Within r2SCAN meta-GGA, orthorhombic NbPtSi (Pnma, orthorhombic) is found to have a shear modulus of elasticity of 90 GPa and an elastic modulus of 239 GPa.
Within HSE06 hybrid DFT, TlTmTe2 (R-3m) (remark: 4f levels left out) is found to have a calculated band gap Eg of 0.98 eV.
hexagonal NiAuO2 (P6_3/mmc, hexagonal) was studied in r2SCAN+rVV10, where its maximum local magnetic moment equals 1.12 μ_B, its magnetisation μ0M equals 0.26 T, its abs(P(EF)) equals 96 % and its energy by which FM order is favored over the best competing order equals 4.1 meV per magnetic atom.
hexagonal LuGaO3 (P6_3/mmc, hexagonal) was studied in HSE06 hybrid DFT, where its enthalpy of formation equals -2.81 eV per atom.
cubic Mg6Ni23 (Fm-3m, cubic) (double counting: fixed, kelvin: 600) was studied in PBEsol+DMFT at 600 K with a fixed double counting, paramagnetic, where its band gap of the paramagnetic state from DMFT equals 0.0 eV, its effective mass enhancement from dynamical mean-field theory equals 1.8, its DMFT-calculated electronic heat capacity coefficient per f.u. equals 141.2 mJ/(mol K²), its largest long-time local moment (z component, paramagnetic DMFT) equals 0.3 μ_B and its largest DMFT instantaneous on-site magnetic moment (z component) equals 1.03 μ_B.
Within r2SCAN meta-GGA, monoclinic Cs3CuBi2 (C2/m, monoclinic) is found to have a volume of 47.2 Å³ per atom.
orthorhombic Ca2YRuO6 (Cmc2_1, orthorhombic) was studied in r2SCAN meta-GGA (remark: the magnetic order is undecided), where its magnetic moment equals 0.00 μ_B/atom.
Within r2SCAN+rVV10, trigonal AgCoP2Se6 (P-31c, trigonal) is found to have a volume of 22.6 Å³ per atom.